* Ba2TeS (R-3m): r2SCAN+rVV10 principal component of the electric field gradient at the barium site 0.68 ×10²¹ V/m², η of the EFG at Ba 0.00, absolute value of eQV_zz/h at the barium nucleus 3.85 MHz, maximum barium nuclear quadrupole resonance (NQR) frequency 1.93 MHz, principal component of the electric field gradient at the tellurium site 3.82 ×10²¹ V/m², η of the EFG at Te 0.00
* CsPuS2 (No. 166): r2SCAN+rVV10 valence-band hole effective mass within the ab plane 0.49 m0, m*h,∥c 7.3 m0
* Co3Pd (No. 187): r²SCAN magnetic polarization J 1.43 T, spin polarization at EF -69 %
* Ba3Nb2O2(PO4)4 (No. 2): r²SCAN bandgap pressure coefficient αP 35.5 meV/GPa, calculated derivative of the band gap with respect to ln V -1.81 eV, calculated hydrostatic deformation potential of the lowest direct gap (dE/d ln V) -1.64 eV, hydrostatic bulk modulus 51.1 GPa
* Ca2Ir2Si2B (No. 12): r²SCAN avg. Im ε_inter for λ from 800 to 2500 nm 19
* K2NpF6 (No. 71): r²SCAN calculated minimum vertical gap between the valence and conduction bands 1.59 eV, calculated Eg^SOC 1.54 eV
* TlAg2InTe4 (No. 82): HSE calculated minimum vertical gap between the valence and conduction bands 0.47 eV, calculated Eg^SOC 0.22 eV, calculated Eg^dir (with SOC) 0.22 eV
* Ir2AuSi4 (No. 166): r²SCAN Fermi-level DOS including spin-orbit effects 0.34 per eV per atom
* Y3Ir2Si3 (No. 63): r²SCAN colour parameter L* 71, color coordinate a* 1, b* 2, C* value in CIELAB color space 3
* Ca4Au5Sn3 (No. 8): r²SCAN Ca 3d contribution to N(EF) in states per eV per Ca atom 0.33, Au 5d contribution to N(EF) in states per eV per Au atom 0.054, Sn 5s contribution to N(EF) in states per eV per Sn atom 0.026, Sn 5p contribution to N(EF) in states per eV per Sn atom 0.40
* Cs6H2ClF3 (C2/m): r2SCAN+rVV10 Cs 5p PDOS per atom integrated over occupied states 5.9, DOS-weighted average of E − E_VBM over occupied Cs 5p states -7.97 eV, H 1s PDOS per atom integrated over occupied states 1.6, DOS-weighted average of E − E_VBM over occupied H 1s states -0.09 eV, Cl 3p PDOS per atom integrated over occupied states 5.8, DOS-weighted average of E − E_VBM over occupied Cl 3p states -2.49 eV
* RaThBi2 (No. 166): r2SCAN+rVV10 shifted to the HSE06 gap n(0) 3.88, ε_inf 15.1, real refractive index (589 nm) 3.57, optical birefringence (λ → ∞) 0.246, optical birefringence at 589 nm 0.429, direct optical absorption onset E_onset at 1 μm⁻¹ 0.83 eV